Computed values

Calculations on Cs2Hg6S7 in P42nm with MS2 yield a ΔH_f of -0.4 eV per atom.